monoclinic cesium yttrium fluoride (Cs₃YF₇) (Cm); DFT (r2SCAN); absolute energy difference between the majority- and minority-spin VBMs 0.02 eV
triclinic F₈KLi₂Si (P1̄); DFT (r2SCAN); absolute energy difference between the majority- and minority-spin VBMs 0.00 eV
triclinic AgB₂O₁₆S₄ (P1̄); DFT (r2SCAN); absolute energy difference between the majority- and minority-spin VBMs 0.22 eV
monoclinic cesium actinium fluoride (Cs₃AcF₇) (Cm); DFT (r2SCAN); absolute energy difference between the majority- and minority-spin VBMs 0.02 eV
tetragonal lithium gadolinium dysprosium fluoride (Li₂GdDyF₈) (I4̄); DFT (r2SCAN); absolute energy difference between the majority- and minority-spin VBMs 0.37 eV
triclinic C₆H₂₀FeN₁₄O₈ (P1̄); r²SCAN+rVV10; absolute energy difference between the majority- and minority-spin VBMs 1.48 eV
Li2CdFeF6 (P1); r²SCAN+U; absolute energy difference between the majority- and minority-spin VBMs 1.84 eV